Simulation summary

Q: What does HISS give for interstitial-type H defect near the interface of an orthorhombic Hf0.5Zr0.5O2(100) layer on non-crystalline SiO2 (4.1 Å into the orthorhombic Hf0.5Zr0.5O2 from interface 1, bonded to 1 O at charge +1, bonded to 1 Hf + 1 Zr at charge -1) (remark: one site in one model; shallow levels aren't counted)?
A: The preferred charge state with E_F at the top of the valence band of orthorhombic Hf0.5Zr0.5O2 is 1 e and the most stable charge state for E_F at the conduction band minimum of orthorhombic Hf0.5Zr0.5O2 is -1 e.